Computed values

crystal, space group, system, theory, remark, result
Au₇Rb₃, Cmmm, r2SCAN-optimized geometry with lattice parameters a < c < b, LAK + Boltzmann transport with a constant relaxation time, the same calculation in r2SCAN missed its lab check on Hall coefficients for a constant mean free path; a component's sign depends on the scattering that is assumed; so anisotropic that a polycrystal's value can lie far from the mean, "initial slope dρ_H/dB of the ordinary Hall resistivity for B ∥ a at 295 K (negative if electron-like) 0.841 ×10⁻¹⁰ m³/C; ordinary RH (B ∥ b, B → 0, 295 K) 2.34 ×10⁻¹⁰ m³/C; ordinary Hall coefficient R0 in the low-field limit (T = 295 K, H ∥ c, negative for electrons) 10.8 ×10⁻¹⁰ m³/C; 295 K ordinary Hall coeff. (low field, avg. over directions, − for electrons, + for holes) 4.64 ×10⁻¹⁰ m³/C"
LaCu2Ge2, I4/mmm, r2SCAN structure, PBEsol + Boltzmann transport with a constant relaxation time, the same calculation in r2SCAN missed its lab check on Hall coefficients for a constant mean free path, "initial slope dρ_H/dB of the ordinary Hall resistivity for B ∥ a at 295 K (negative if electron-like) 3.16 ×10⁻¹⁰ m³/C; ordinary Hall coefficient R0 in the low-field limit (T = 295 K, H ∥ c, negative for electrons) 0.604 ×10⁻¹⁰ m³/C; 295 K ordinary Hall coeff. (low field, avg. over directions, − for electrons, + for holes) 2.31 ×10⁻¹⁰ m³/C"